Calculated properties

crystal & symmetry & case & functional & remark & DOS near E_F (about ±0.4 eV) [states/eV per atom] \\
\hline
Pd2Se3S & P21 & under biaxial strain of +2% in the (001) plane & TPSS & - & 0.338 \\
WTaSe2Te2 & P3m1 & under biaxial strain of +0.75% in the (0001) plane & DFT-PBEsol & doubtful & 0.451 \\